Simulation summary

When La,Ti-codoped t-Hf₀.₅Zr₀.₅O₂ (P42/nmc) with 6.25% La and 3.12% Ti on the cation sublattice and 1.56% of O sites vacant for charge compensation (zero stress, one Zr₁₅Hf₁₄La₂TiO₆₃ special quasirandom structure (SQS)) is calculated with LDA (remark: not checked against measurements; the tetragonal cell is distorted, and is tetragonal only on average), the mean optical permittivity is 5.38.
When a neutral Ti atom interacting with a neutral Pb atom in vacuum (b = 0 trajectory on the lowest electronic state found, as a function of relative translational energy) is calculated with scalar-relativistic LDA (remark: not checked against measurements; lacks spin-orbit coupling, which matters here), the distance of closest approach (at 1 eV) is 1.962 Å, the distance of closest approach (at 3 eV) is 1.868 Å, the distance of closest approach (at 10 eV) is 1.677 Å, the distance of closest approach (at 30 eV) is 1.444 Å and the distance of closest approach (at 100 eV) is 1.152 Å.